First-principles data

compound, symmetry, system, functional, theoretical largest spacing between adjacent energy levels near the Fermi level [eV], theoretical energy gap between occupied and unoccupied states [eV]
CaCdI4, C2/m, "Br substituting for I (next to 1 Ca and 2 Cd), 1 in 24", N12-SX, 3.297, 3.297
Cs-Na-Bi compound CsNa2Bi, "Pmmn, no. 59", -, HSE06 hybrid DFT, 0.481, 0.481
InGa5TeSe5, -, sheet, GGA-PBEsol, 1.645, 1.645
Na2NiSnO4, P2/m, "neutral Na-on-Ni antisite, 32-atom cell", DFT-LDA, 0.413, 0.059